Simulation summary

crystal, space group, method, remark, "energy of mixing ΔE_mix (reference states: Ga3AlN4 and Ga3AlP4, both in space group Pmm2) [meV atom⁻¹]"
AlGa3N3P, Pm, LAK, doubtful: it includes the strain energy of another functional's geometry, 182.8